HSEsol run on Mg2ScTaO6 in R3, +0.75% (0001) biaxial strain finished: calculated bandgap energy = 5.99 eV
HSE06 run on Ba2ScZrO6 in Fm-3m finished: enthalpy of formation = -3.08 eV/atom
TPSS run on Al4AsSb3 in P-4m2, -2% uniaxial strain along [100] finished: average volume per atom = 27.8 Å³ per atom
DD-r2SCANH run on BiGaO3 in Pcca, uniaxially strained by +2.4% along [001] finished: calculated lowest direct band-gap energy E_dir = 3.842 eV
DD-RSH-CAM run on BaCuBSe3 in C2/m, at 6 GPa finished: calculated lowest direct band-gap energy E_dir = 1.669 eV
LMBJ run on SrCd2O3 in Immm finished: effective mass of electrons = 0.34 m_0
PBEsol+D3(BJ) run on Al3GaS2Se4 in Cm (remark: doubtful) finished: effective mass of electrons = 0.31 m_0
r2SCAN run on Zr2MoAu in P4/mmm finished: resistivity ρ at 300 K = 27.9 uOhm cm
LDA run on RbYIn2F6 in R3, at 6 GPa finished: average volume per atom = 15.7 Å³ per atom
HSE06 run on Zr3Mo3N4 in R32 finished: average volume per atom = 12.5 Å³ per atom
r2SCAN run on Cd3Zn2Se2Te3 in Imm2, +2% (010) biaxial strain finished: minimum optical phonon frequency ω_min at the Γ point (imaginary modes negative) = 30.12 1/cm
PBEsol+D3 run on Ba2AlIn3Se4Te4 in Pm finished: calculated bandgap energy = 1.50 eV
PBEsol run on lithium aluminum disulfide in R-3m finished: bulk modulus = 67 GPa
HSE06 run on Cs2HfF6 in Fm-3m finished: calculated bandgap energy = 9.30 eV
rVV10 run on MgFePt2 in P4/mmm, +1% biaxial strain in (001), no Poisson relaxation finished: density of states within about 0.2 eV of the Fermi energy = 0.546 states/eV per atom, average band velocity magnitude at EF = 4.746 10⁵ m/s, degree of spin polarisation around EF = -52.52 %, maximum local spin moment = 3.107 μB, E(ε) − E(0) = 3.072 meV per atom, mean biaxial stress (tension positive) = 3.159 GPa
GW (G0W0 from HSE06) run on MgWO4 in C2/c finished: calculated bandgap energy = 6.32 eV; vs experiment: MgWO4 (wolframite, P2/c): band gap = 4.06 eV (direct, optical absorption)